First-principles data

α-aluminum oxide, C-H pair (C_{Al}–H_{i}), charge 0, C3 symmetry, local vibrational mode: the 4th highest of 4, 2-fold degenerate
functional: r2SCAN
kinetic energy distribution (KED) fraction for the C atom in the defect: 0.60
fraction of the mode's kinetic energy on an O atom 1.45 Å from the defect's C (larger fraction of 2 such atoms): 0.06
KE(O)/KE(mode) for O at 1.45 Å from defect C (lower ratio of 2 such atoms): 0.06
fraction of the mode's kinetic energy on one O atom 1.44 Å from the defect C atom: 0.06

HZO (space group Pc), Sc-H pair (Sc_{Hf}–H_{i}), polar orthorhombic phase, Hf and Zr in alternate (001) planes, charge -2, C1 symmetry, local vibrational mode: the 3rd highest of 3
functional: r2SCAN
kinetic energy distribution (KED) fraction for the H atom in the defect: 0.90
fraction of the mode's kinetic energy on one O atom 2.18 Å from the defect H atom: 0.04
fraction of the mode's kinetic energy on one O atom 2.29 Å from the defect H atom: 0.02

4H-silicon carbide, C-C pair (C_{Si}–C_{i}), 4H polytype, charge +1, Cs symmetry, local vibrational mode: the 7th highest of 7, mostly of atoms other than the defect's C and C, in a phonon gap
functional: r2SCAN
E_kin(atom)/E_kin(mode) for C at 1.48 Å from the defect's C (higher ratio of 2 such atoms): 0.19
E_kin(atom)/E_kin(mode) for C at 1.52 Å from the defect's C (higher ratio of 2 such atoms): 0.16
mode KE fraction on a C neighbor at 1.48 Å from the defect C (lower value of 2 such neighbors): 0.14
mode KE fraction on a C neighbor at 1.52 Å from the defect C (lower value of 2 such neighbors): 0.08
fraction of the mode's kinetic energy on a nearby C atom: 0.02

m-hafnia, O-site N, charge +2, at a 3-fold site of O, C1 symmetry, local vibrational mode: the only one, mainly a stretch of O-N
functional: r2SCAN
kinetic energy distribution (KED) fraction for the N atom in the defect: 0.56
fraction of the mode's kinetic energy on one O atom 1.41 Å from the defect N atom: 0.43